Calculated properties

Formula & Symmetry & Case & Functional & Result \\
\hline
(10-10)-oriented YPt2Sn surface & P6_3/mmc, No. 194 & slab thickness = 3.9 Å & PBEsol & γ_surf 1.85 J m⁻² \\
(001)-oriented ScRhAs surface & Pnma, No. 62 & slab thickness = 3.7 Å & PET-MAD-S 1.6 (machine-learned potential) & γ_surf 1.65 J m⁻² \\
(11-20)-oriented V4ZnGeC2 surface & P-6m2, No. 187 & slab thickness = 4.4 Å & r2SCAN & vacuum work function 4.06 eV \\
2H-copper(I) aluminate & P6_3/mmc, No. 194 & bismuth replacing copper (BiCu), 1/8 substitution & r2SCAN & unit-cell parameter a 2.847 Å; c lattice constant 11.66 Å; average distance from the dopant site to its 2 nearest neighbors 2.193 Å; volume change per atom 3.368 % \\
ZrIrGa2 & Cmcm & (010) surface, 9.7 Å film & HSE06 & electronic density of states near the Fermi level (within about 0.2 eV) 0.513 states/eV per atom \\
InGa2AlO6 & R-3, No. 148 & neutral native aluminum interstitial (Al_i), supercell size: 40 atoms, reference: pure elements & MACE-MPA-0+D3(BJ) (machine-learned potential) & formation energy -0.81 eV \\
MgSc4ZnO8 & R3m & neutral Sc vacancy (6-fold site), 28-atom cell & HSE06 & calculated largest eigenvalue gap in the neighborhood of the Fermi level 3.075 eV; calculated energy separation between the highest filled and lowest empty states 1.522 eV; M_tot per cell 3 μ_B; maximum site-projected spin moment 0.832 μ_B \\
(100)-oriented Rb2TiF5 surface & Immm, No. 71 & slab thickness = 10.0 Å & r2SCAN & maximum site-projected spin moment 0.775 μ_B \\